Within ωB97M-V/SMD//B3LYP-D4 with no outer waters, aqueous-phase [Si(C2H3O2)2(OH)3]− (trigonal bipyramidal, singlet, ligand bound by 2 carboxyl O; ligand, in any protonation state: acetate) is found to have a lowest Si–O(carboxyl) Wiberg bond index of 0.43, a highest Si–O(carboxyl) Wiberg bond order of 0.45, a smallest Wiberg bond order among the Si–OH bonds of 0.70 and a largest Wiberg index between silicon and any coordinated OH⁻ of 0.73.